DFT results

LDA run on (110) RbPS₃ surface [Immm], 21.4 Å film (remark: doubtful: it includes the strain energy of another functional's geometry) finished: surface energy = 0.09 J/m2